Crystal	Symmetry	Case	Functional	Remark	Density of states within about 0.4 eV of the Fermi level [states/eV per atom]
B1 indium(II) selenide	-	substitutional Sc impurity at the In site, Sc doping level: 3.7%	DFT-LDA	doubtful: the k-mesh, or the interpolation on it, may be too coarse	0.386
Ta2AlC MAX phase	P63/mmc	Cd substituting for Ta, 1 in 16	DFT (PBEsol)	-	0.306